Simulation summary

r²SCAN gives O interstitial in the interfacial region of Al2O3 on As-terminated (001) In0.5Ga0.5As (0.2 Å into the In0.5Ga0.5As from interface 1, the upper As-terminated (001) face of In0.5Ga0.5As against Al2O3, bonded to 1 Al + 1 As at charge +2, bonded to 1 Al + 1 As at charge 0) (remark: one site in one model; one charge is only metastable; includes a wider rearrangement of the stack; the same calculation in HSE06 missed its lab check) a transition level above valence band of In0.5Ga0.5As (+2/+1) of -0.27 eV, a transition level above valence band of In0.5Ga0.5As (+2/0) of -0.31 eV and a transition level above valence band of In0.5Ga0.5As (+1/0) of -0.35 eV.